Simulation summary

[ωB97X-D3(BJ)] gas-phase oxidative-addition reaction [Ir(acac)(CO)] + H2S → [IrH(acac)(SH)(CO)], acac: acetylacetonate: Hirshfeld charge on the Ir in the product = 0.23 e